First-principles data

formula  system  functional  remark  result
clean (111) surface of rhodium  W atom (bonded to 5 Cl, and to 3 Rh of the surface) of intact adsorbed WCl5, coverage 1.01 per nm²  r2SCAN ΔSCF on r2SCAN+rVV10 geometries  its lab check passed, but had no case like this; includes a rearrangement of the slab; may be in another magnetic state; its calibration, in a metal, may not carry over; at best metastable, as a reacted form is lower; less sure for a transition metal in a compound  W 4f7/2 core-level binding energy (CLBE, Fermi-level reference, aligned to one measured peak) 32.21 eV
bare W(110)  surface W atom (bonded to H and 10 W, and to C and Al of the adsorbate; 0.1 Å above the adsorbate-free surface's top heavy atom) beside intact adsorbed AlEt3, coverage 0.88 per nm²  PBEsol ΔSCF on r2SCAN+rVV10 geometries  its lab check passed, but had no case like this; at best metastable, as a reacted form is lower  W 4f7/2 core-level binding energy (CLBE, Fermi-level reference, aligned to one measured peak) 31.26 eV; ΔE_B(W 4f7/2) relative to the substrate line -0.13 eV
Ru(0001)-(2×2) with 0.25 ML of O in hcp sites  W atom (in Cl4W; bonded to 4 Cl, and to O and 2 Ru of the surface) of reacted WCl6 (split into Cl4W (on O and Ru) and 2 × Cl (on Ru)), coverage 0.99 per nm²  r2SCAN ΔSCF on r2SCAN+rVV10 geometries  its lab check passed, but had no case like this; its calibration, in a metal, may not carry over; other products may be lower; less sure for a transition metal in a compound  W 4f7/2 core-level binding energy (CLBE, Fermi-level reference, aligned to one measured peak) 32.88 eV
pristine (10-10)-oriented slab of wurtzite-phase ZnO  W atom (in F5W; bonded to 5 F, and to O of the surface) of the adsorbed product of the step WF6 → WF5* + F*, coverage 0.75 per nm²  HSE06 ΔSCF on r2SCAN+rVV10 geometries  its lab check passed, but had no case like this; its calibration, in a metal, may not carry over; the product may have lower forms; less sure, as electrons probably drifted into a level that the hole pulls down; functionals disagree widely; less sure for a transition metal in a compound  W 4f7/2 binding energy (referenced to the vacuum level of the adsorbate-free surface, calibrated to one measured line) 42.71 eV